First-principles data

bismuth palladium sulfide BiPdS (P2<sub>1</sub>3)
functional: DFT-r2SCAN
magnetization M: 0.00 μ_B/atom

CaNd63 (Fm-3m)
functional: DFT-r2SCAN
remark: 4f moments left out
magnetization M: 0.00 μ_B/atom

johachidolite (CaAlB<sub>3</sub>O<sub>7</sub>)
functional: DFT-r2SCAN
magnetization M: 0.00 μ_B/atom

Cu3Au-type Pd<sub>3</sub>Sn
functional: DFT-r2SCAN
magnetization M: 0.00 μ_B/atom

Nd<sub>3</sub>B<sub>2</sub>N<sub>4</sub> (Immm)
functional: DFT-r2SCAN
remark: 4f moments left out
magnetization M: 0.00 μ_B/atom

gadolinium magnesium nickel boride GdMgNi<sub>3</sub>B (P6/mmm)
functional: r2SCAN+rVV10
magnetization M: 1.21 μ_B/atom

MgZn4S5 (I-4)
functional: r2SCAN+rVV10
magnetization M: 0.00 μ_B/atom

Co-Ga compound Co<sub>7</sub>Ga<sub>3</sub> (C2/m)
functional: DFT-r2SCAN
magnetization M: 1.08 μ_B/atom

C6O3N6 (P21)
functional: r2SCAN+rVV10
magnetization M: 0.00 μ_B/atom

spinel ZnFe2O4 (Fd-3m)
functional: r2SCAN+rVV10
magnetization M: 0.00 μ_B/atom

Li-Cu compound LiCu (Fd-3m)
functional: DFT-r2SCAN
magnetization M: 0.00 μ_B/atom

ScCu2In5 (Cmcm)
functional: DFT-r2SCAN
magnetization M: 0.00 μ_B/atom

silver thiophosphate (Pmn2<sub>1</sub>)
functional: r2SCANh
magnetization M: 0.00 μ_B/atom

Sr3Al2As4 (C2/c)
functional: DFT-r2SCAN
magnetization M: 0.00 μ_B/atom

calcium copper tin selenide CaCu<sub>2</sub>SnSe<sub>4</sub> (I-42m)
functional: DFT-r2SCAN
magnetization M: 0.00 μ_B/atom

RbK2GdV2O8 (P-3m1)
functional: r2SCAN+U
remark: the magnetic order is undecided
magnetization M: 0.50 μ_B/atom